When Cu2V2O7 (β (ziesite), C2/c) is measured, the density is 3.869 g/cm³ (calculated from X-ray cell). r²SCAN+U gives γ-Cu₂V₂O₇ a crystallographic density D_x of 4.22 g/cm³ and an E_compound − E_competing phases of 6 meV atom⁻¹. r2SCAN predicts that rhombohedral KPtBi₂ in R3m, rhombohedral has a crystallographic density D_x of 8.61 g/cm³, an E_compound − E_competing phases of -4 meV atom⁻¹, a cohesive energy (E_coh) of 3.17 eV/atom and a DOS(E_F) of 0.38 per eV per atom. r2SCAN gives orthorhombic Sc₂CuS in Cmcm, orthorhombic a crystallographic density D_x of 4.34 g/cm³, an E_compound − E_competing phases of -1 meV atom⁻¹, a cohesive energy (E_coh) of 4.91 eV/atom and a DOS(E_F) of 0.49 per eV per atom. r2SCAN predicts that rhombohedral MgHfO₃ in R3̄, rhombohedral has a crystallographic density D_x of 7.27 g/cm³, an E_compound − E_competing phases of 56 meV atom⁻¹ and a cohesive energy (E_coh) of 6.73 eV/atom. r2SCAN gives half-Heusler ScNiSb a crystallographic density D_x of 6.67 g/cm³, an E_compound − E_competing phases of -239 meV atom⁻¹ and a cohesive energy (E_coh) of 4.73 eV/atom. When Ga2O3 (C2/m) is measured, the cohesive energy is 4.94 eV per atom (heats of formation). When Ga2O3 (α, corundum, R-3c) is measured, the density is 6.4666 g/cm³. r2SCAN predicts that monoclinic Ga₂O₃ in Cc, monoclinic has a crystallographic density D_x of 4.49 g/cm³, an E_compound − E_competing phases of 164 meV atom⁻¹ and a cohesive energy (E_coh) of 4.76 eV/atom. r2SCAN gives monoclinic MgPt₂Si₂ in C2/m, monoclinic a crystallographic density D_x of 9.49 g/cm³, an E_compound − E_competing phases of 43 meV atom⁻¹, a cohesive energy (E_coh) of 5.21 eV/atom and a DOS(E_F) of 0.26 per eV per atom. r2SCAN gives TiVGeC in P63mc a crystallographic density D_x of 6.10 g/cm³, an E_compound − E_competing phases of 11 meV atom⁻¹, a cohesive energy (E_coh) of 5.92 eV/atom and a DOS(E_F) of 0.43 per eV per atom. r2SCAN gives C15b YMgNi₄ a crystallographic density D_x of 6.90 g/cm³, an E_compound − E_competing phases of -41 meV atom⁻¹, a cohesive energy (E_coh) of 4.41 eV/atom and a DOS(E_F) of 0.60 per eV per atom. r²SCAN+rVV10 gives tetragonal MgBeTe₂ in I4̄2d, tetragonal a crystallographic density D_x of 4.35 g/cm³, an E_compound − E_competing phases of 37 meV atom⁻¹ and a cohesive energy (E_coh) of 3.37 eV/atom. r2SCAN predicts that orthorhombic AgMgPO₄ in Cmcm, orthorhombic has a crystallographic density D_x of 4.80 g/cm³, an E_compound − E_competing phases of 55 meV atom⁻¹ and a cohesive energy (E_coh) of 4.95 eV/atom. r2SCAN gives monoclinic Ba₃Ge₄P₆ in P2₁/m, monoclinic a crystallographic density D_x of 4.43 g/cm³, an E_compound − E_competing phases of 13 meV atom⁻¹ and a cohesive energy (E_coh) of 3.93 eV/atom.